Computed values

binary-encounter-Bethe (BEB) theory on Hartree-Fock orbitals with an ωB97M-V threshold gives gaseous Hf(SH) (name: (sulfanyl)hafnium) (remark: not checked against measurements; its ionization threshold is unsure) a total electron impact ionisation cross-section at 8 eV of 0.630 Å², a total electron impact ionisation cross-section at 10 eV of 1.88 Å² and a total electron impact ionisation cross-section at 12 eV of 3.19 Å².
PBEsol ΔSCF on r2SCAN+rVV10 geometries gives a surface Ti atom (bonded to 5 N, and to O of the adsorbate; 0.1 Å above the adsorbate-free surface's top heavy atom; one of 2 alike) beside intact adsorbed SO2 on bare TiN (100) substrate (coverage 0.86 × 10¹⁴ cm⁻²) (remark: its lab check passed, but had no case like this; its calibration, in a metal, may not carry over) a Ti 2p3/2 binding energy (referenced to the Fermi level, calibrated to one measured line) of 455.25 eV.
r2SCAN molecular dynamics gives a recoiling As atom in AlAs in F-43m (bonded to 4 Al, 144-atom cell at 0 K, kicked along [0.75 0.4 1], 54° from pointing at a bonded neighbour, on a line that passes 1.4 Å from the As atom 3.8 Å ahead, one trajectory after a recoil of 17.2 eV) a number of aluminum vacancies remaining of 0.00, a number of arsenic vacancies remaining of 1, a number of surviving interstitials, off-site atoms and antisites of 2, a like-atom replacement count of 0.00 and a final PKA distance d_final from its starting site of 5.6 Å.
r²SCAN gives a complex of Sr incorporated on the Hf sublattice and Ta incorporated on the Hf sublattice in o-HfO₂ in Pca2₁ (lowest-energy configuration for each charge state) (remark: not checked against measurements) a (2-/1-) double acceptor level above the valence band of 4.25 eV, a dε(-1/-2)/dP, referenced to the VBM of 16 meV/GPa and a d[EC − ε(-1/-2)]/dP of -5 meV/GPa.
r²SCAN predicts that the Σ3 (111)[1-10] symmetric tilt grain boundary in CsCl-type RuAl (pulled along its normal at 0 K with the lateral lattice held, 28-site bicrystal 4.2 Å across at its narrowest with boundaries 12 Å apart, 450 eV cutoff) has a mean lateral stress at the highest normal stress, tension positive of 14.0 GPa and a shear stress on the boundary plane at the peak normal stress of 0.0 GPa.
r2SCAN ΔSCF on r2SCAN+rVV10 geometries gives a C atom (bonded to 3 H and C; one of 4 alike) of intact adsorbed Si(OEt)4 on Mo(110), with half a layer of O in threefold hollows (2×1) (coverage 0.89 per nm²) (remark: not checked against measurements; at best metastable, as a reacted form is lower; the hole is probably overscreened in this small cell) a core-level C 1s binding-energy shift (relative to C bonded to 3 H and C in gaseous Si(OEt)4, after adding the adsorbate-free surface's work function) of -0.15 eV and a final-state (screening) part of the C 1s shift (relative to C bonded to 3 H and C in gaseous Si(OEt)4, after adding the adsorbate-free surface's work function) of -1.28 eV.
RPBE//r2SCAN+rVV10 predicts that the reaction 1/2 Cl2(g) → Cl(surface) on initially bare Pd(111), after adsorbing 5.1 Cl per nm² (0.79 nm² cell) (remark: r2SCAN+rVV10 missed its lab check; its electronic state is in doubt; r2SCAN+rVV10's magnetism here may be an artefact) has an average reaction energy from zero to this coverage of -1.23 eV and a mean reaction energy between 3.8 nm⁻² and this coverage of -1.11 eV.
r2SCAN+rVV10//rev-vdW-DF2 predicts that adsorbed cyclo[CH(SiI₃)CHCHCHCH] on TiSi₂(131) in the C54 structure with Si/Ti termination (lattice axes ordered a < b < c) (remark: the same calculation in rev-vdW-DF2 missed its lab check on binding energies; some starts fell apart, so it may be short-lived) has a harmonic free energy of adsorption at 10 Pa and 200 °C of -0.78 eV, a harmonic free energy of adsorption at 10 Pa and 300 °C of -0.47 eV and a harmonic free energy of adsorption at 10 Pa and 400 °C of -0.16 eV.
TASK on r2SCAN+rVV10 geometries gives a shorted capacitor of polar (Pca21) Hf0.5Zr0.5O2 (001) between Ta-ended TaN(111) electrodes (8 cation planes thick, ordered alloy, rock-salt TaN strained to fit the film, abrupt single-domain model, polarization counted from cubic fluorite, with 1/2 O added and 1/2 H added for each outermost cation at its top interface, polarized away from the top interface) (remark: the same calculation in HSE06 missed its lab check; an electrode reconstructed) an electron Schottky barrier height with polarization pointing away from the interface of 0.45 eV, an electron barrier Φe at the interface with positive bound polarization charge of 2.12 eV, a hole Schottky barrier height with polarization pointing away from the interface of 4.92 eV and a Schottky barrier for holes ΦBp (P toward the contact) of 3.25 eV.
HSE06-D3(BJ)//r2SCAN+rVV10 gives the reaction S-H* + Ti(NMe2)4 → S-Ti(NMe2)3* + HNMe2 (first ligand exchange) on zinc-blende ZnS(110), one H₂S per top Zn site, one third split into SH and H (surface supercell of 1.22 nm²) (remark: not checked against measurements; the reference surface relaxed to a lower form) an adsorption energy before reaction (negative if bound) of -0.77 eV, an energy change on going from the separated reactants to the separated products of -1.27 eV, an energy of the adsorbed products relative to the separated reactants, before desorption of -1.96 eV and an energy of desorption of the gaseous product of 0.70 eV.
DD-r2SCAN gives Ge incorporated on the Hf sublattice in ordered Hf₀.₅Zr₀.₅O₂ in Pc (overall spin moment 1 μB when the defect charge is -1, 0 μB when it is -2) (remark: one charge is never the lowest (negative U); the host also self-traps holes; such values missed their lab check) a vertical emission energy for radiative hole capture at charge state -2 of 2.78 eV and an optical ionization energy (vertical) for hole detrapping from charge -1 of 5.39 eV.
ωB97X-D3(BJ) gives gas-phase ligand exchange between In(C₂H₅)(CH₃)₂ and Zn(C₂H₅)₂ to form In(C₂H₅)₂(CH₃) and Zn(C₂H₅)(CH₃) a length of the first reactant's indium–carbon bond undergoing reaction of 2.15 Å, an In-C Mayer BO (reacting bond, reactant 1) of 1.03, a q_Hirshfeld(In) in the first reactant of 0.59 e, a length of the zinc–carbon bond that reacts in the second reactant of 1.96 Å, a MBO of the reacting Zn–C bond in reactant 2 of 0.97 and a Hirshfeld charge on Zn in the second reactant of 0.48 e.
LAK on r2SCAN geometries predicts that a Ga atom (bonded to 4 O; 3.15 Å from the defect) at interstitial H (charge -1; as H on metal; nearest metals Zn at 1.6 Å, Ga at 1.9 Å, Ga at 3.0 Å, Ga at 3.1 Å and Ga at 3.2 Å) in amorphous indium gallium zinc oxide with an atomic ratio of In:Ga:Zn = 1:2:1 (remark: such values missed their lab check; a learned potential made the glass; usually not the lowest form at this charge) has a gallium-71 quadrupolar coupling C_Q of 22.9 MHz.
BEEF-vdW on rev-vdW-DF2 geometries predicts that an ordered monolayer of the phosphonic acid C10H6F17O3P (R-PO(OH)2 → RPO3H* + ½ H2, R = 1H,1H,2H,2H-perfluorodecyl) on Pt(111) (clean surface) (Γ = 2.5 molecules nm⁻², 1/cell) (remark: not checked against measurements) has a reaction energy per molecule relative to the uncoated surface and gas-phase molecules (negative = favorable) of -1.05 eV and a WF of the uncoated surface of 5.91 eV.
r2SCAN+rVV10 on r2SCAN geometries predicts that the recoil ejection of Cl from the surface of bare p(2×2) buckled-dimer (100) surface of germanium modified by adding 3.1 chlorine atoms per square nanometer (primary knock-on atom Cl in the topmost position, 1 Cl–Ge bond to the slab, directed along the normal toward vacuum, 1.28 nm² cell, 0 K) (remark: the same calculation in r2SCAN missed its lab check on differences between elements' cohesive energies) has a single-point removal energy of neutral Cl with no geometry optimization of 3.67 eV.
optB88-vdW//rev-vdW-DF2 gives SiH₃CH₃ adsorbed on a Co/Si-terminated CoSi(100) slab already carrying 1.3 iPr-amd per nm² (1.56 nm² cell, iPr-amd: N,N'-diisopropylacetamidinate) (remark: the same calculation in rev-vdW-DF2 missed its lab check on clean surfaces; it may split as it lands) an E_ads (negative if bound) of -1.07 eV.
r²SCAN predicts that an In atom (bonded to 6 O; to 5 O without the defect; 2.54 Å from the defect) at interstitial H (charge -1; as a hydroxyl; nearest metals Zn at 2.1 Å, Zn at 2.3 Å, Zn at 2.4 Å, In at 2.5 Å and In at 2.7 Å) in amorphous indium gallium zinc oxide with an atomic ratio of In:Ga:Zn = 2:1:3 (remark: such values missed their lab check, which had only other elements; a learned potential made the glass; the structure isn't a minimum in HSE06; metals trap two of the electrons, and in HSE06 such forms are almost never as stable as charge +1; includes a lasting rearrangement of the glass) has a C_Q(¹¹⁵In) of 230 MHz and an asymmetry parameter η of the electric field gradient tensor of 0.48.
DD-r2SCAN predicts that Cu incorporated on the Sn sublattice in tetragonal rutile SnO₂ (overall spin moment 2 μB when the defect charge is -1, 1 μB when it is -2) (remark: such barriers missed their lab check, and real ones can be far lower) has a classical electron trapping barrier from configuration-coordinate potential energy curves, defect charge -1 before capture of 0.00 eV, a Marcus activation energy for electron capture by the defect in charge state -1 of 0.01 eV, a classical hole capture barrier at charge -2 from the configuration coordinate diagram of 1.37 eV and a Marcus activation energy for hole capture by the defect in charge state -2 of 1.08 eV.
optB86b-vdW on r2SCAN geometries predicts that Na incorporated on the Nb sublattice in Nb₄N₃ in I4/mmm (energetically preferred site among the inequivalent ones) (remark: not checked against measurements) has a Na impurity formation energy, referenced to bulk Na and bulk Nb of 1.58 eV.
r2SCAN on HSE06 geometries predicts that B on Ga's site next to interstitial Ga in wurtzite GaN in P63mc (charge 0, spin 1/2, about Cs symmetry, nucleus: N with 4 Ga at 1.92 to 1.96 Å, 3.92 Å from the atom with the most spin, mean of 2 alike) has an e²Qq/h (¹⁴N) of -0.54 MHz and an integrated spin magnetization in the atom's Voronoi volume of 0.036 electrons.
transition-state theory on rev-vdW-DF2//r2SCAN+rVV10 predicts that the reaction N-H* + SiH2(NEt2)2 → N-SiH2(NEt2)* + HNEt2 (first ligand exchange) on AlN(10-10), with one NH2 on each top Al and one H on each top N (0.93 nm² cell) (remark: r2SCAN+rVV10 missed its lab check on barriers; a higher saddle may lie on the way; crowded by its periodic images) has a base-10 logarithm of the forward reaction rate constant (s⁻¹) from the adsorbed complex at 100 °C of 1.1, a base-10 logarithm of the forward reaction rate constant (s⁻¹) from the adsorbed complex at 200 °C of 3.3, a base-10 logarithm of the forward reaction rate constant (s⁻¹) from the adsorbed complex at 300 °C of 4.7 and a base-10 logarithm of the forward reaction rate constant (s⁻¹) from the adsorbed complex at 400 °C of 5.7.
r²SCAN predicts that a complex of Sn incorporated on the Ga sublattice and Zn incorporated on the Ga sublattice in GaAs (in the q = 0 charge state) (remark: such values missed their lab check; one k-point can split like atoms by about 0.3 eV) has an initial-state As 3d core-level shift ΔEB with respect to the perfect crystal for the atom at 1.5 Å from the defect centre of 0.00 eV, an initial-state contribution to the As 3d XPS binding-energy shift from the pristine crystal, averaged over 2 atoms 3.1 Å from the defect centre of -0.32 eV, an initial-state contribution to the As 3d XPS binding-energy shift from the pristine crystal, averaged over 2 atoms 3.3 Å from the defect centre of 0.28 eV, an initial-state As 3d core-level shift ΔEB with respect to the perfect crystal for the atom at 4.2 Å from the defect centre of -0.35 eV and an initial-state As 3d core-level shift ΔEB with respect to the perfect crystal for the atom at 4.4 Å from the defect centre of 0.30 eV.
B3LYP-D4/C-PCM predicts that In-As bond breaking by HF(aq) in InAs modeled as an In(OH)₂(H₂O)-AsH₂ cluster (no added explicit waters, c(etchant) = 1 mol dm⁻³, path starting with coordination of the new group to the metal) (remark: this method missed its lab check; the metal has fewer neighbors than in many solids, so may react far more easily than its film; the metal may hold too few waters; ωB97M-V's barriers on metals are below measured ones) has a Gibbs free energy at 25 °C of the upper point relative to the lower point (points taken from the ωB97M-V barrier) of 107.5 kJ/mol.
r2SCAN+rVV10 predicts that a free-standing ZrO₂ slab (parent phase: tetragonal P42/nmc, orientation: (110), cation layers: 6) (1 adsorbed H₂O per face per 26 Å² surface unit cell, indices based on a 3.6 × 3.6 × 5.2 Å unit cell) (remark: this method missed its lab check; the bare film is only metastable; it may have no barrier to the lower form; only metastable) has an E_ads per H₂O on the clean slab (negative if exothermic) of -1.982 eV.